## monoclinic HfO₂ (P2₁/c), vanadium incorporated on the Hf sublattice, overall spin moment 2 μB when the defect charge is -1, 3 μB when it is -2
r2SCAN meta-GGA results
remark: from an extrapolated curve; such barriers missed their lab check, and real ones can be far lower
height of the crossing point above the initial-state minimum in the configuration coordinate diagram, electron capture at q = -1: 0.03 eV
Marcus-theory energy barrier to electron capture, initial charge -1: 0.03 eV